Calculated properties

At the r²SCAN+rVV10 level, interstitially incorporated H close to where an amorphous Al2O3 film meets a single layer of MoS2 (site in a-Al2O3 at 5.7 Å from interface no. 2, bound to 1 O in the +1 state and to 2 Al in the -1 state) (remark: one site in one model; one charge is only metastable; its depth differs with its charge; the same calculation in HSE06 missed its lab check) shows a trap level Et(+1/0) measured from EV of the MoS2 monolayer of 3.94 eV and a trap level Et(+1/-1) measured from EV of the MoS2 monolayer of 2.04 eV. According to HISS, interstitially incorporated H close to where an amorphous SiO2 film meets a single layer of MoS2 (0.4 Å from interface 1 on the monolayer MoS2 side, q = +1: bonded to 1 O, q = -1: bonded to 1 S) (remark: one site in one model; the same calculation in HSE06 missed its lab check) has a trap level Et(0/-1) measured from EV of the MoS2 monolayer of 1.96 eV.